The ligand transfer F* + B(CH3)3 → CH3* + BF(CH3)2, which hands CH3 to a top Si atom (originally bonded to 3 O and 1 F) on α-cristobalite SiO2(101) at a surface fluorine density of 4.9 nm⁻² (A = 1.63 nm² per surface cell) was studied in rev-vdW-DF2//r2SCAN+rVV10 (remark: not checked against measurements), where its reactant adsorption energy before reaction (negative means binding) equals -0.26 eV, its ΔE_rxn (separated reactants → separated products) equals -0.29 eV, its ΔE_rxn (separated reactants → adsorbed products, before desorption) equals -0.58 eV and its desorption energy of the gaseous reaction product equals 0.29 eV.
The reaction GeH3Cl(g) → GeH3* + Cl* (dissociative adsorption; the two halves go to facing atoms of two dimer rows) at whichever two nearby dimer atoms give the lowest path (bare Si and bare Si) on 2×1-reconstructed clean Si(001) (lateral cell area of 2.36 nm²) was studied in rev-vdW-DF2//r2SCAN+rVV10 (remark: not checked against measurements), where its reactant adsorption energy (negative if bound) equals -0.67 eV.
The etch step (*Ge)GeH(OH)2 + HF(g) → *GeH + GeHF(OH)2(g) (HF breaking the last Ge-Ge back bond) on Ge(111), with one H on each top Ge atom (1.25 nm² cell) was studied in HSE06-D3(BJ)//r2SCAN+rVV10 (remark: not checked against measurements), where its E_ads of the reactant (negative if bound) equals -0.50 eV, its ΔE (separated reactants → separated products) equals 0.12 eV, its ΔE (separated reactants → adsorbed products) equals -0.15 eV and its energy required to desorb the volatile reaction product equals 0.27 eV.